GGA-PBEsol predicts that Li₃PSO₃ (Cm, no. 8) has an avg. NN distance (O) of 1.555 Å and an avg. NN distance (S) of 2.038 Å.

r²SCAN gives SrS₂O (Aea2, no. 41) an avg. NN distance (O) of 1.731 Å.

r²SCAN predicts that Ba₄Mo₂S₇O (C2/m, no. 12) has an avg. NN distance (O) of 1.956 Å and an avg. NN distance (S) of 2.491 Å.

r²SCAN predicts that W2S5O (C2/m) has an avg. NN distance (O) of 1.902 Å and an avg. NN distance (S) of 2.237 Å.